Simulation summary

Ni2GaAl (P4/mmm) by r²SCAN => reflectance at 450 nm 47 %, reflectance at 550 nm 36 %, reflectance at 633 nm 34 %, reflectance at 650 nm 34 %
Ba4PbTi3O12 (Im-3m) by r2SCAN + spin-orbit coupling => VB spin splitting 0.00 meV, valence-band spin-splitting coefficient α 0.00 eV Å, spin splitting ΔCB 0.00 meV, linear spin-splitting coefficient of the conduction band 0.00 eV Å